Relaxed structures from a DFT study of the ligand transfer F* + AlCl(CH3)2 → CH3* + AlFCl(CH3), which hands CH3 to a top In atom (originally bonded to 3 O and 3 F; already with 2 CH3 in place of as many F; already 2.7 Å from its original site) on fluorinated bixbyite In2O3(111), with 3.4 F per nm²

They can include metastable forms and reference structures, such as a clean host or a free molecule. Learned potentials proposed many of the starting structures, and made any amorphous part.

A slab (C2F10H6In48O66), relaxed in r2SCAN+rVV10 with the first 43 atoms held:
132
Lattice="14.3236 0 0 -7.1618 12.4046 0 0 0 25" pbc="T T F"
F 4.151 0.143 6.001
F 12.12 3.526 6
F 5.206 8.733 6
F -0.077 6.39 6.285
F 1.662 9.144 6.285
F -1.592 9.274 6.285
O 3.451 6.006 6.653
O -3.689 6.41 6.653
O 0.23 12.391 6.653
O 8.844 3.03 6.839
O 5.36 3.228 6.839
O 7.274 6.145 6.839
O 10.521 0.148 6.889
O 2.026 3.216 6.889
O 8.93 9.039 6.889
In -1.907 5.341 7.19
In 3.485 8.084 7.189
In -1.586 11.382 7.19
In 3.672 1.929 7.34
In 7.034 1.99 7.258
In 10.812 2.217 7.339
In 9.079 5.097 7.258
In 5.366 5.315 7.258
In 6.993 8.256 7.339
In -0.003 8.269 7.433
In 1.715 5.209 7.535
In -3.512 8.311 7.536
In 1.789 11.287 7.535
In 0.351 2.24 7.654
In -5.401 10.977 7.654
In 5.042 11.591 7.654
O 1.878 0.639 7.798
O 12.827 1.309 7.797
O 6.772 10.455 7.797
O -0.246 4.362 8.107
O 3.502 10.012 8.106
O -3.265 10.432 8.107
O 5.278 0.785 8.201
O 11.001 4.179 8.202
O 5.2 7.438 8.201
O -1.668 7.31 8.318
O 1.661 7.307 8.317
O -0.001 10.191 8.318
O 7.325 2.262 9.334
O 5.485 4.967 9.346
O 8.727 5.242 9.343
O 10.546 1.85 9.535
O 3.494 2.345 9.543
O 7.456 8.224 9.564
O 1.932 4.875 9.723
O -3.91 8.285 9.735
O 1.949 11.647 9.697
O 0.286 2.022 9.834
O -5.55 11.136 9.833
O 5.225 11.646 9.808
In 2.047 0.87 10.215
In 5.435 1.306 10.2
In 12.538 1.323 10.202
In 10.474 4.025 10.178
In 5.583 7.077 10.21
In 6.851 10.219 10.156
In 0.008 4.119 10.312
In -3.583 10.339 10.304
In 3.546 10.333 10.291
In 7.185 4.154 10.388
In 8.761 1.201 10.468
In 3.844 4.221 10.451
In 1.787 6.919 10.474
In 8.9 7.012 10.537
In -2.051 7.389 10.458
In 0.258 10.492 10.468
O -0.309 6.232 10.826
O 1.849 9.015 10.78
O -1.612 9.499 10.807
O -1.929 3.45 10.884
O 5.115 9.024 10.874
O -3.205 12.346 10.886
O 6.878 0.045 11.133
O 10.83 5.926 11.095
O 3.772 6.425 11.118
O 5.636 3.052 11.397
O 8.9 3.354 11.415
O 7.066 6.089 11.424
O 7.046 10.443 12.232
O 12.486 1.014 12.292
O 1.841 1.065 12.316
O 9.109 0.862 12.472
O 3.398 4.116 12.459
O 3.561 10.659 12.467
O 0.238 3.843 12.58
O -3.909 10.258 12.556
O 9.182 7.525 12.664
O 1.487 6.955 12.829
O 0.353 10.195 12.833
O -1.917 7.6 12.948
In 3.562 0.037 13.038
In 12.526 2.996 13.004
In -0.328 5.982 12.997
In 2.096 9.089 12.962
In 5.326 9.432 13.035
In -1.773 9.691 12.966
In 10.684 6.135 13.209
In 8.552 9.451 13.205
In 7.34 0 13.33
In 3.525 6.069 13.318
In 10.857 0.184 13.398
In 1.996 2.913 13.36
In 8.954 2.916 13.494
In 5.289 3.19 13.486
In 7.289 6.305 13.519
O 3.782 8.14 13.741
O -1.777 11.63 13.748
O -1.995 4.974 13.756
O 7.062 2.102 13.923
O 8.965 5.038 13.906
O 5.489 5.256 13.91
H 0.154 1.165 13.991
O 6.889 8.306 14.003
O 3.757 1.888 14.099
O 10.853 2.263 14.116
F 5.204 11.283 14.521
F 2.184 4.75 14.614
F 1.937 11.897 14.624
F -5.634 10.884 14.781
C 0.141 1.335 15.074
H -0.646 2.019 15.4
H 1.109 1.657 15.472
In 6.95 11.739 15.771
H 6.551 9.282 16.62
C 6.604 10.206 17.196
H 5.66 10.374 17.712
H 7.417 10.151 17.917

A slab (AlC4ClF10H12In48O66), relaxed in r2SCAN+rVV10 with the first 43 atoms held:
142
Lattice="14.3236 0 0 -7.1618 12.4046 0 0 0 25" pbc="T T F"
F 4.151 0.143 6.001
F 12.12 3.526 6
F 5.206 8.733 6
F -0.077 6.39 6.285
F 1.662 9.144 6.285
F -1.592 9.274 6.285
O 3.451 6.006 6.653
O -3.689 6.41 6.653
O 0.23 12.391 6.653
O 8.844 3.03 6.839
O 5.36 3.228 6.839
O 7.274 6.145 6.839
O 10.521 0.148 6.889
O 2.026 3.216 6.889
O 8.93 9.039 6.889
In -1.907 5.341 7.19
In 3.485 8.084 7.189
In -1.586 11.382 7.19
In 3.672 1.929 7.34
In 7.034 1.99 7.258
In 10.812 2.217 7.339
In 9.079 5.097 7.258
In 5.366 5.315 7.258
In 6.993 8.256 7.339
In -0.003 8.269 7.433
In 1.715 5.209 7.535
In -3.512 8.311 7.536
In 1.789 11.287 7.535
In 0.351 2.24 7.654
In -5.401 10.977 7.654
In 5.042 11.591 7.654
O 1.878 0.639 7.798
O 12.827 1.309 7.797
O 6.772 10.455 7.797
O -0.246 4.362 8.107
O 3.502 10.012 8.106
O -3.265 10.432 8.107
O 5.278 0.785 8.201
O 11.001 4.179 8.202
O 5.2 7.438 8.201
O -1.668 7.31 8.318
O 1.661 7.307 8.317
O -0.001 10.191 8.318
O 7.298 2.266 9.346
O 5.465 4.955 9.35
O 8.712 5.232 9.336
O 10.53 1.845 9.531
O 3.484 2.353 9.571
O 7.469 8.226 9.556
O 1.936 4.874 9.741
O -3.901 8.28 9.733
O 1.942 11.65 9.696
O 0.291 2.025 9.835
O -5.542 11.121 9.822
O 5.227 11.648 9.804
In 6.855 10.223 10.146
In 2.043 0.847 10.183
In 5.422 1.315 10.202
In 12.536 1.325 10.195
In 10.461 4.015 10.175
In 5.62 7.085 10.189
In -0.004 4.132 10.327
In -3.57 10.325 10.296
In 3.545 10.335 10.284
In 7.165 4.158 10.388
In 8.747 1.201 10.47
In 3.825 4.225 10.52
In 1.777 6.914 10.483
In 8.914 7.005 10.524
In -2.041 7.377 10.475
In 0.257 10.494 10.467
O 1.856 9.013 10.774
O -1.603 9.499 10.803
O -1.939 3.436 10.865
O -0.302 6.233 10.869
O 5.126 9.028 10.87
O -3.203 12.335 10.87
O 6.866 0.053 11.135
O 10.814 5.918 11.073
O 3.815 6.422 11.076
O 5.564 3.085 11.415
O 8.875 3.352 11.414
O 7.075 6.091 11.418
O 7.075 10.466 12.217
O 1.808 0.955 12.287
O 12.475 1.007 12.283
O 3.552 10.681 12.444
O 9.089 0.867 12.475
O -3.897 10.238 12.547
O 0.237 3.834 12.567
O 3.305 4.212 12.619
O 9.186 7.518 12.66
O 1.591 6.918 12.782
O 0.356 10.188 12.819
O -1.928 7.588 12.898
In 12.515 2.986 12.994
In 2.098 9.093 12.958
In 5.351 9.5 13.018
In -1.759 9.665 12.969
In -3.588 12.391 13.015
In -0.301 6.01 13.094
In 10.689 6.122 13.192
In 3.693 6.21 13.21
In 8.563 9.45 13.199
In 1.941 2.785 13.266
In 0.17 12.399 13.333
In 10.842 0.188 13.395
In 8.946 2.916 13.496
In 5.275 3.193 13.51
In 7.336 6.325 13.509
O -2.025 4.943 13.69
O 3.824 8.223 13.741
O -1.77 11.603 13.754
O 7.045 2.107 13.922
O 8.969 5.031 13.907
O 5.532 5.27 13.88
H 0.074 1.049 14.002
O 3.744 1.857 14.023
O 6.891 8.318 13.979
O 10.837 2.248 14.115
F 5.185 11.253 14.517
F 1.92 11.885 14.618
F -5.626 10.845 14.798
C 0.069 1.232 15.084
F 1.621 4.022 15.064
H -0.734 1.902 15.397
H 1.024 1.603 15.463
Cl 0.05 6.649 15.618
H 3.386 6.994 15.837
In 6.931 11.652 15.812
H 4.175 5.448 16.17
Al 1.598 5.157 16.407
C 3.323 6.081 16.441
H 6.488 9.17 16.547
C 6.588 10.062 17.167
H 3.518 6.415 17.467
H -0.154 3.803 17.687
H 5.67 10.229 17.726
C 0.81 4.254 17.94
H 7.426 9.949 17.851
H 1.457 3.452 18.311
H 0.633 4.931 18.779

A slab (AlC4ClF10H12In48O66), relaxed in r2SCAN+rVV10 with the first 43 atoms held:
142
Lattice="14.3236 0 0 -7.1618 12.4046 0 0 0 25" pbc="T T F"
F 4.151 0.143 6.001
F 12.12 3.526 6
F 5.206 8.733 6
F -0.077 6.39 6.285
F 1.662 9.144 6.285
F -1.592 9.274 6.285
O 3.451 6.006 6.653
O -3.689 6.41 6.653
O 0.23 12.391 6.653
O 8.844 3.03 6.839
O 5.36 3.228 6.839
O 7.274 6.145 6.839
O 10.521 0.148 6.889
O 2.026 3.216 6.889
O 8.93 9.039 6.889
In -1.907 5.341 7.19
In 3.485 8.084 7.189
In -1.586 11.382 7.19
In 3.672 1.929 7.34
In 7.034 1.99 7.258
In 10.812 2.217 7.339
In 9.079 5.097 7.258
In 5.366 5.315 7.258
In 6.993 8.256 7.339
In -0.003 8.269 7.433
In 1.715 5.209 7.535
In -3.512 8.311 7.536
In 1.789 11.287 7.535
In 0.351 2.24 7.654
In -5.401 10.977 7.654
In 5.042 11.591 7.654
O 1.878 0.639 7.798
O 12.827 1.309 7.797
O 6.772 10.455 7.797
O -0.246 4.362 8.107
O 3.502 10.012 8.106
O -3.265 10.432 8.107
O 5.278 0.785 8.201
O 11.001 4.179 8.202
O 5.2 7.438 8.201
O -1.668 7.31 8.318
O 1.661 7.307 8.317
O -0.001 10.191 8.318
O 7.341 2.255 9.332
O 5.503 4.961 9.339
O 8.734 5.223 9.352
O 3.491 2.352 9.541
O 10.545 1.84 9.551
O 7.456 8.22 9.571
O 1.941 4.882 9.716
O -3.917 8.276 9.73
O 1.952 11.645 9.713
O 0.303 2.04 9.821
O -5.558 11.137 9.833
O 5.211 11.647 9.816
In 12.565 1.342 10.144
In 2.047 0.871 10.216
In 5.415 1.322 10.189
In 10.472 4.015 10.179
In 5.596 7.071 10.207
In 6.844 10.22 10.158
In 0.018 4.141 10.303
In -3.585 10.336 10.302
In 3.532 10.311 10.306
In 7.193 4.136 10.387
In 3.852 4.232 10.444
In 8.763 1.186 10.514
In 1.803 6.925 10.48
In 8.903 7.004 10.54
In -2.055 7.388 10.458
In 0.261 10.486 10.473
O -0.311 6.239 10.821
O 1.864 9.008 10.811
O -1.623 9.499 10.792
O -1.92 3.464 10.863
O 5.114 9.023 10.871
O -3.216 12.349 10.896
O 6.873 0.089 11.1
O 10.824 5.914 11.097
O 3.796 6.41 11.105
O 5.639 3.056 11.393
O 8.91 3.283 11.425
O 7.079 6.072 11.426
O 12.628 1.05 12.228
O 7.034 10.425 12.239
O 1.809 1.068 12.314
O 3.408 4.114 12.454
O -3.918 10.225 12.529
O 3.552 10.654 12.524
O 9.111 0.755 12.581
O 0.26 3.867 12.564
O 9.181 7.502 12.679
O 0.332 10.276 12.709
O 1.513 6.923 12.777
O -1.916 7.594 12.918
In -1.738 3.03 12.975
In -0.315 6.009 13.002
In 5.326 9.396 13.035
In -1.761 9.678 12.963
In 3.493 0.004 13.051
In 2.029 9.064 13.051
In 11.027 0.211 13.237
In 10.695 6.126 13.209
In 8.553 9.44 13.203
In 7.191 0.044 13.257
In 3.537 6.067 13.313
In 2.003 2.916 13.356
In 8.973 2.882 13.508
In 5.271 3.198 13.48
In 7.305 6.289 13.523
O 3.798 8.122 13.709
O -1.975 4.982 13.76
O -1.847 11.609 13.757
O 7.051 2.116 13.9
O 8.983 5.001 13.898
O 5.501 5.254 13.912
H 0.159 1.216 14.004
O 10.91 2.228 14.049
O 6.908 8.295 14.015
O 3.752 1.875 14.083
F 5.239 11.357 14.501
F 2.195 4.741 14.608
F -5.572 10.992 14.68
F 1.336 11.864 14.975
C 0.124 1.386 15.087
H -0.697 2.034 15.4
Cl 0.853 8.826 15.442
H 1.07 1.753 15.501
In 7.005 11.77 15.755
H 3.718 10.371 16.441
Al 1.213 10.871 16.429
H 6.615 9.275 16.503
H -1.278 11.352 16.669
C 6.787 10.161 17.117
C 3.022 10.813 17.161
C -0.429 11.338 17.361
H 3.391 11.817 17.4
H 7.701 10.04 17.696
H 5.938 10.328 17.775
H -0.371 12.335 17.809
H 3.089 10.218 18.076
H -0.673 10.639 18.165

A slab (AlC4ClF10H12In48O66), relaxed in r2SCAN+rVV10 with the first 43 atoms held:
142
Lattice="14.3236 0 0 -7.1618 12.4046 0 0 0 25" pbc="T T F"
F 4.151 0.143 6.001
F 12.12 3.526 6
F 5.206 8.733 6
F -0.077 6.39 6.285
F 1.662 9.144 6.285
F -1.592 9.274 6.285
O 3.451 6.006 6.653
O -3.689 6.41 6.653
O 0.23 12.391 6.653
O 8.844 3.03 6.839
O 5.36 3.228 6.839
O 7.274 6.145 6.839
O 10.521 0.148 6.889
O 2.026 3.216 6.889
O 8.93 9.039 6.889
In -1.907 5.341 7.19
In 3.485 8.084 7.189
In -1.586 11.382 7.19
In 3.672 1.929 7.34
In 7.034 1.99 7.258
In 10.812 2.217 7.339
In 9.079 5.097 7.258
In 5.366 5.315 7.258
In 6.993 8.256 7.339
In -0.003 8.269 7.433
In 1.715 5.209 7.535
In -3.512 8.311 7.536
In 1.789 11.287 7.535
In 0.351 2.24 7.654
In -5.401 10.977 7.654
In 5.042 11.591 7.654
O 1.878 0.639 7.798
O 12.827 1.309 7.797
O 6.772 10.455 7.797
O -0.246 4.362 8.107
O 3.502 10.012 8.106
O -3.265 10.432 8.107
O 5.278 0.785 8.201
O 11.001 4.179 8.202
O 5.2 7.438 8.201
O -1.668 7.31 8.318
O 1.661 7.307 8.317
O -0.001 10.191 8.318
O 7.293 2.272 9.346
O 8.716 5.229 9.335
O 5.445 4.961 9.36
O 10.528 1.846 9.531
O 3.481 2.359 9.58
O 7.466 8.226 9.551
O 1.942 4.878 9.743
O -3.902 8.281 9.73
O 1.937 11.652 9.694
O 0.289 2.02 9.831
O -5.541 11.122 9.821
O 5.228 11.65 9.8
In 6.856 10.22 10.141
In 2.045 0.848 10.185
In 5.418 1.322 10.203
In 12.533 1.325 10.193
In 10.456 4.015 10.174
In 5.597 7.079 10.201
In 0 4.123 10.309
In -3.572 10.327 10.296
In 3.544 10.34 10.279
In 7.155 4.163 10.39
In 8.743 1.205 10.47
In 1.796 6.914 10.493
In 8.911 7.006 10.516
In -2.042 7.382 10.458
In 0.256 10.496 10.466
In 3.818 4.23 10.561
O -0.295 6.239 10.839
O 1.854 9.008 10.777
O -1.605 9.494 10.804
O -1.942 3.441 10.867
O 5.123 9.031 10.855
O -3.201 12.335 10.87
O 6.865 0.057 11.134
O 10.831 5.918 11.074
O 3.802 6.419 11.143
O 5.558 3.083 11.424
O 8.869 3.356 11.413
O 7.087 6.1 11.4
O 7.077 10.466 12.211
O 1.807 0.946 12.29
O 12.486 1.006 12.281
O 3.552 10.699 12.421
O 9.096 0.873 12.475
O 0.239 3.826 12.525
O -3.895 10.237 12.546
O 3.284 4.209 12.658
O 9.201 7.516 12.65
O 0.354 10.195 12.813
O 1.536 6.933 12.858
O -1.911 7.585 12.922
In 12.529 2.983 12.99
In -0.31 5.991 13.017
In 2.104 9.115 12.955
In 5.35 9.495 13.004
In -1.759 9.668 12.967
In -3.581 12.39 13.014
In 10.705 6.124 13.189
In 8.562 9.442 13.193
In 1.932 2.767 13.276
In 3.675 6.195 13.331
In 0.173 12.403 13.332
In 10.851 0.19 13.391
In 8.95 2.916 13.494
In 5.277 3.188 13.527
In 7.358 6.318 13.493
O -1.986 4.953 13.718
O 3.82 8.247 13.714
O 5.587 5.248 13.826
O -1.766 11.602 13.757
O 7.053 2.1 13.928
O 9.004 5.031 13.904
H 0.064 0.928 14.038
O 3.745 1.848 14.03
O 6.892 8.306 13.96
O 10.851 2.257 14.108
F 5.16 11.221 14.515
F 1.926 11.873 14.61
F -5.626 10.759 14.842
C 0.063 1.1 15.122
F 1.286 3.834 15.081
H 0.333 7.162 15.21
H -0.73 1.782 15.435
H 1.024 1.458 15.493
H -0.999 6.06 15.698
In 6.904 11.529 15.847
Cl 3.337 5.861 15.952
C -0.004 6.435 15.965
Al 1.313 5.024 16.373
H 6.321 9.055 16.519
H -0.149 7.041 16.868
C 6.53 9.912 17.161
H 7.407 9.711 17.773
H 5.672 10.119 17.796
H 2.02 3.276 18.098
C 1.285 4.086 18.077
H 0.305 3.641 18.279
H 1.512 4.745 18.92

A slab (C3F9H9In48O66), relaxed in r2SCAN+rVV10 with the first 43 atoms held:
135
Lattice="14.3236 0 0 -7.1618 12.4046 0 0 0 25" pbc="T T F"
F 4.151 0.143 6.001
F 12.12 3.526 6
F 5.206 8.733 6
F -0.077 6.39 6.285
F 1.662 9.144 6.285
F -1.592 9.274 6.285
O 3.451 6.006 6.653
O -3.689 6.41 6.653
O 0.23 12.391 6.653
O 8.844 3.03 6.839
O 5.36 3.228 6.839
O 7.274 6.145 6.839
O 10.521 0.148 6.889
O 2.026 3.216 6.889
O 8.93 9.039 6.889
In -1.907 5.341 7.19
In 3.485 8.084 7.189
In -1.586 11.382 7.19
In 3.672 1.929 7.34
In 7.034 1.99 7.258
In 10.812 2.217 7.339
In 9.079 5.097 7.258
In 5.366 5.315 7.258
In 6.993 8.256 7.339
In -0.003 8.269 7.433
In 1.715 5.209 7.535
In -3.512 8.311 7.536
In 1.789 11.287 7.535
In 0.351 2.24 7.654
In -5.401 10.977 7.654
In 5.042 11.591 7.654
O 1.878 0.639 7.798
O 12.827 1.309 7.797
O 6.772 10.455 7.797
O -0.246 4.362 8.107
O 3.502 10.012 8.106
O -3.265 10.432 8.107
O 5.278 0.785 8.201
O 11.001 4.179 8.202
O 5.2 7.438 8.201
O -1.668 7.31 8.318
O 1.661 7.307 8.317
O -0.001 10.191 8.318
O 7.336 2.232 9.348
O 5.484 4.958 9.341
O 8.722 5.238 9.35
O 10.53 1.854 9.544
O 3.485 2.338 9.544
O 7.456 8.215 9.565
O 1.945 4.88 9.714
O -3.912 8.266 9.719
O 1.955 11.648 9.72
O 0.279 2.022 9.836
O -5.56 11.139 9.829
O 5.228 11.646 9.817
In 6.86 10.215 10.15
In 2.043 0.868 10.244
In 5.418 1.276 10.222
In 12.525 1.328 10.192
In 10.452 4.03 10.167
In 5.592 7.048 10.196
In 0.025 4.129 10.29
In -3.578 10.341 10.29
In 3.551 10.336 10.297
In 7.178 4.132 10.375
In 8.774 1.188 10.538
In 3.846 4.208 10.45
In 1.8 6.921 10.467
In -2.057 7.385 10.45
In 0.266 10.487 10.478
In 8.899 7.02 10.555
O -1.926 3.488 10.825
O -0.302 6.239 10.817
O 1.873 9.012 10.781
O 5.113 8.999 10.832
O -1.592 9.486 10.77
O -3.236 12.35 10.938
O 10.819 5.918 11.113
O 3.78 6.414 11.123
O 6.904 0.058 11.17
O 5.625 3.048 11.392
O 8.891 3.338 11.424
O 7.068 6.073 11.427
O 7.015 10.413 12.239
O 1.758 1.056 12.334
O 12.344 1.098 12.288
O -3.89 10.134 12.426
O 3.373 4.103 12.455
O 3.61 10.612 12.506
O 9.147 0.876 12.589
O 0.235 3.865 12.554
O 9.152 7.527 12.698
O 1.49 6.953 12.828
O 0.34 10.173 12.798
In 12.535 3.063 12.906
O -1.917 7.584 12.934
In -1.792 9.681 12.93
In -0.333 6.005 12.984
In 2.088 9.078 12.963
In 5.339 9.304 12.958
In 10.672 6.152 13.217
In -3.763 12.335 13.16
In 1.975 2.887 13.35
In 3.51 6.047 13.318
In 8.566 9.51 13.253
In 0.097 12.399 13.373
In 10.854 0.129 13.518
In 8.859 2.944 13.489
In 5.229 3.172 13.478
In 7.283 6.31 13.524
O -1.848 11.596 13.742
O -1.993 4.984 13.788
O 3.775 8.111 13.754
O 7.002 2.113 13.935
O 8.95 5.043 13.94
O 5.475 5.248 13.9
O 6.899 8.313 14.022
O 3.708 1.866 14.097
O 10.818 2.511 14.181
F -5.151 11.147 14.472
F 2.136 4.733 14.606
H -0.336 1.652 14.68
F 1.58 11.887 14.766
C 4.685 11.833 15.341
H 5.774 11.88 15.278
H -0.126 3.319 15.375
H 4.379 10.784 15.423
C -0.485 2.302 15.553
In 11.728 2.326 16.053
H 4.351 12.255 16.3
H 0.085 1.87 16.376
H 9.498 1.604 17.307
C 10.212 2.393 17.544
H 9.709 3.358 17.483
H 10.607 2.25 18.547
